KTlSe2 (I4/mcm), (101) facet, film 13.2 angstroms in thickness; HSE12s+SOC; calculated lowest direct bandgap: 2.072 eV
KGdS2 (R-3m), (11-20) surface, 8.1 Å film; PBEsol; maximum local spin moment: 6.784 μB